{"compound": "Ga dangling bond (backed by two As and one O) with Zn in place of the Ga near the interface of Al2O3 on cation-terminated In0.5Ga0.5As(001)", "system": "distance into In0.5Ga0.5As from interface 1: 0.4 Å (upper cation-terminated (001) face of In0.5Ga0.5As, Al2O3 overlayer)", "method": "HISS", "remark": "one site in one model; shallow levels aren't counted", "stable charge across the gap of In0.5Ga0.5As [e]": 0.00}